{"compound": "orthorhombic PdSn", "system": "(210) surface", "method": "r2SCAN", "work function [eV]": 4.5}